Computed values

trigonal Hg₂ZnS₂Se (No. 156) by PBE → calculated band gap 0.00 eV
fcc yttrium trihydride by PBE → calculated band gap 0.00 eV; vs lab value: YH3 (hexagonal, P-3c1): optical gap 2.63 eV
monoclinic ordered CdSe₀.₂₅Te₀.₇₅ (No. 8), (100) in-plane biaxial strain of +2.4% by r²SCAN → calculated band gap 0.86 eV
L12 Ni3Ge (Pm-3m), on the lattice of Ni3Si by r²SCAN → calculated band gap 0.00 eV